Computed values

zinc blende cadmium monosulfide(110), 16.8 Å slab / vdW-DF-cx / ionization energy 6.05 eV; vs experimental value: CdS (phase not stated): ionisation energy = 6.7 eV (single crystal, (110) face, 1x1 surface)
orthorhombic ZrPtGe2(100) (space group No. 31), 8.2 Å slab / DFT-PBE / surface energy 1.15 J/m²
rock salt scandium monosulphide (space group No. 225), Br on the S site, substituted fraction x = 1/16 / DFT-r2SCAN / substitution energy 2.24 eV
tetragonal Co2ZrSi2 (space group No. 139), Hf on the Zr site, substituted fraction x = 1/5 / BLYP / density of states within about 0.4 eV of the Fermi level 0.557 states/eV per atom
monoclinic Al4AsPSb2 (space group No. 8) / MACE-MPA-0 (machine-learned potential) / formation energy -0.32 eV per atom
hexagonal titanium disulphide (space group No. 194) / rVV10 (remark: doubtful) / density of states within about 0.2 eV of the Fermi level 0.289 states/eV per atom
VNiSi (space group F-43m), neutral Ni-on-V antisite, 24-atom cell / DFT-PBE / net spin moment of the cell 2.786 μB / largest spin moment on one atom 0.498 μB
alpha-SnO (space group P4/nmm), sheet, 3 layers / DFT (LDA) / cleavage energy 0.50 J/m²
orthorhombic magnesium orthostannate(100) (space group No. 55), 7.8 Å slab / PBEsol+D3 / electron affinity 4.79 eV
Ge5SiC2 (space group P3m1), (11-20) surface, 5.4 Å film / DFT-PBE / work function 4.63 eV
orthorhombic MgCdZn2O4(010) (space group No. 38), 7.9 Å slab / WC (remark: doubtful: the gap is so narrow that the bands may be crossed or inverted) / calculated band gap 0.03 eV
rhombohedral Zn5SSe2Te2 (space group No. 160) / DFT-PBE / lattice constant a 4.149 Å / lattice constant c 50.75 Å / density 5.084 g/cm³ / mean distance to the nearest neighbour 2.483 Å / shortest distance between two atoms 2.362 Å
La3AgGeS7 (space group P63), neutral Ag-on-S antisite (site 2 of 3), 24-atom cell, from the pure elements / DFT-PBE / formation energy 3.77 eV
trigonal TaNbC (space group No. 156) / DFT-PBEsol (remark: doubtful: it includes the strain energy of another functional's geometry) / formation energy -0.61 eV per atom
NiCu (space group C2/m) / WC / calculated band gap 0.00 eV
NbP (space group I41md), neutral Nb-on-P antisite, under +1% of biaxial strain in the (001) plane, 36-atom cell / AM05 / calculated gap between filled and empty levels 0.000 eV